Computed values

According to ωB97M-V/SMD//B3LYP-D4, Si–O bond rupture in the Si(NH₂)(OH)₂-OSiH₃ cluster model of silicon oxynitride on acid hydrolysis by H₃O⁺ in aqueous medium (3 further explicit waters, etchant at 1 mol/L, associative path) (remark: this method missed its lab check) has an electronic energy ΔE of the prereaction complex referenced to the free reactants of -81.8 kJ/mol, a ΔE‡_el (separated reactants → TS1, Si-O bond formation) of -80.1 kJ/mol, a first-intermediate (adduct) electronic energy relative to the free reactants of -92.7 kJ/mol, an electronic energy of the second transition state (hydrogen transfer) with respect to the isolated reactants of -76.5 kJ/mol, an E_el(INT2, adduct) − E_el(separated reactants) of -77.0 kJ/mol and an electronic energy of TS3 (H transfer) relative to the separated reactants of -57.8 kJ/mol. At the ωB97M-V/SMD//B3LYP-D4 level, the aqueous cleavage of the Si-O bond of Si(OSiH3)2(OH)-OSiH3 (a cluster model of SiO2) by water (helped by acetic acid) (3 further explicit waters, etchant at 1 mol/L, associative path) (remark: this method missed its lab check) shows an electronic energy ΔE of the prereaction complex referenced to the free reactants of -52.1 kJ/mol, a ΔE‡_el (separated reactants → TS1, Si-O bond formation) of -12.9 kJ/mol, an E_el(adduct intermediate) − E_el(separated reactants) of -17.1 kJ/mol, a relative electronic energy of TS2 (Si–O scission with 2 H transfers, separated reactants = 0) of 23.1 kJ/mol and an E_el(product complex) − E_el(separated reactants) of -38.1 kJ/mol. According to ωB97M-V/SMD//B3LYP-D4, Ge–H bond scission by HF₂⁻(aq) in the SiGe model cluster Ge(SiH₃)F₂–H (3 further explicit waters, etchant at 1 mol/L, associative path) (remark: this method missed its lab check) has an electronic energy ΔE of the prereaction complex referenced to the free reactants of -41.5 kJ/mol, a first-intermediate (adduct) electronic energy relative to the free reactants of -53.5 kJ/mol, an electronic energy of the second transition state relative to the separated reactants (Ge-F forms and 2 H transfers) of -4.2 kJ/mol, an E_el(INT2, adduct) − E_el(separated reactants) of -6.4 kJ/mol, an electronic energy of the third transition state relative to the separated reactants (Ge-H breaks and H transfer) of 43.9 kJ/mol and an E_el(product complex) − E_el(separated reactants) of -68.7 kJ/mol. According to ωB97M-V/SMD//B3LYP-D4, the aqueous oxidation of the Si-Si bond of Si(SiH3)(OH)2-SiH3 (a cluster model of silicon) by H2O2 with F⁻ (3 further explicit waters, etchant at 1 mol/L, its parts already together, multistep oxidation) (remark: this method missed its lab check) has an electronic energy ΔE of the prereaction complex referenced to the free reactants of -51.1 kJ/mol, an E_elec rel. to isolated reactants (TS1, Si-O formation/H transfer) of -2.7 kJ/mol, an E_el(adduct intermediate) − E_el(separated reactants) of -7.5 kJ/mol, an electronic energy of the second transition state relative to the separated reactants (Si-O forms, Si-Si breaks, O-O breaks and 2 H transfers) of 12.5 kJ/mol and an E_el(product complex) − E_el(separated reactants) of -603.9 kJ/mol. According to ωB97M-V/SMD//B3LYP-D4, the aqueous cleavage of the Si-O bond of SiH2(OSiH3)-OSiH3 (a cluster model of hydrogen silsesquioxane) by acid hydrolysis with H3O⁺ (3 further explicit waters, etchant at 1 mol/L, associative path) (remark: this method missed its lab check; probably too high, as the hydronium must stay beside the bond) has an electronic energy ΔE of the prereaction complex referenced to the free reactants of -25.5 kJ/mol, an E_elec rel. to isolated reactants (TS1, Si-O formation/H transfer) of 11.1 kJ/mol, an E_el(adduct intermediate) − E_el(separated reactants) of 7.2 kJ/mol, an electronic energy of the second transition state (Si–O bond breaking with hydrogen transfer) with respect to the isolated reactants of 21.8 kJ/mol and an E_el(product complex) − E_el(separated reactants) of -10.9 kJ/mol. At the ωB97M-V/SMD//B3LYP-D4 level, the aqueous oxidation of the Si-H bond of Si(GeH3)(SiH3)2-H (a cluster model of SiGe) by H2O2 (3 further explicit waters, etchant at 1 mol/L, one-step oxidation) (remark: this method missed its lab check) shows an electronic energy ΔE of the prereaction complex referenced to the free reactants of -22.2 kJ/mol and an E_el(product complex) − E_el(separated reactants) of -436.8 kJ/mol. According to ωB97M-V/SMD//B3LYP-D4, the Si-N cleavage reaction in the SiN_x wet etch by aqueous H₃PO₄ (model cluster Si(NHSiH₃)₂(OH)-NHSiH₃) (3 further explicit waters, etchant at 1 mol/L, associative path) (remark: this method missed its lab check) has an electronic energy ΔE of the prereaction complex referenced to the free reactants of -47.1 kJ/mol, a first-intermediate (adduct) electronic energy relative to the free reactants of -69.3 kJ/mol, an electronic energy of the second transition state (hydrogen transfer) with respect to the isolated reactants of -54.3 kJ/mol, an E_el(INT2, adduct) − E_el(separated reactants) of -75.8 kJ/mol, a ΔE(TS3, Si–N cleavage) relative to isolated reactants of -58.8 kJ/mol and an E_el(product complex) − E_el(separated reactants) of -104.3 kJ/mol. According to ωB97M-V/SMD//B3LYP-D4, the aqueous cleavage of the Si-N bond of Si(NH2)2(OH)-NHSiH3 (a cluster model of silicon nitride) by water (helped by acetic acid) (3 further explicit waters, etchant at 1 mol/L, associative path) (remark: this method missed its lab check) has an electronic energy ΔE of the prereaction complex referenced to the free reactants of -60.6 kJ/mol, a ΔE‡_el (separated reactants → TS1, Si-O bond formation) of -51.9 kJ/mol, a first-intermediate (adduct) electronic energy relative to the free reactants of -61.7 kJ/mol, an electronic energy of the second transition state (hydrogen transfer) with respect to the isolated reactants of -61.6 kJ/mol, an E_el(INT2, adduct) − E_el(separated reactants) of -81.4 kJ/mol and a ΔE‡ of TS3 for 2 H transfers, measured from the separated reactants of -68.0 kJ/mol.